Formula	Space group	Case	Functional	Remark	Isotropic hf interaction constant a of ⁶⁹Ga [MHz]	Axial hyperfine coupling constant b of ⁶⁹Ga (with A∥ = a + 2b) [MHz]
zinc-blende gallium(III) arsenide	No. 216	gold incorporated on the gallium sublattice, charge 0, spin 1, about C3v symmetry, nucleus: Ga with 4 As at 2.43 to 2.45 Å, 4.12 Å from the atom with the most spin, mean of 3 alike	PBEsol on HSE06 geometries	the ground state is unsure; sensitive to the k-mesh; rough, as it's sensitive to the k-mesh; the isotropic part lacks core polarization	-10.8	-0.31
beta-gallia	No. 12	magnesium incorporated on the gallium sublattice paired with magnesium incorporated on the gallium sublattice, charge 0, spin 1, on the Ga site with 4 O at a mean 1.84 Å and the Ga site with 6 O at a mean 2.00 Å, about C1 symmetry, nucleus: Ga with 4 O at 1.82 to 1.88 Å, 1.88 Å from the atom with the most spin	PBEsol on HSE06 geometries	the isotropic part lacks core polarization	-33.3	-0.74